[HSE06-D3(BJ)//r²SCAN+rVV10 with a CCSD(T) cluster correction] non-crystalline SiO2 bearing 4.1 surface OH groups per nm², reaction O-H* + SiMe2Cl2 → O-SiMe2Cl* + HCl (first ligand exchange), periodic cell with a 1.45 nm² cross section (remark: r2SCAN+rVV10 missed its lab check on barriers; one patch of a glass that a learned potential made): forward barrier from the adsorbed state = 1.48 eV, energy of the transition state with respect to the infinitely separated reactants = 0.59 eV, reverse barrier from the adsorbed products = 1.31 eV, overall energy barrier including desorption (largest rise from any state to a subsequent one) = 1.48 eV